First-principles data

Q: What does DFT-HSE06 give for CrTiMoO₈ (P2₁/m, no. 11)?
A: The calculated minimum direct band gap is 3.10 eV and the calculated band gap with SOC is 3.09 eV.

Task: estimate the DFT-r2SCAN result for Ba₅Ru₈O₂₄(O₂)₂ (C2/m, no. 12).
Answer: magnetic moment 0.05 μB/atom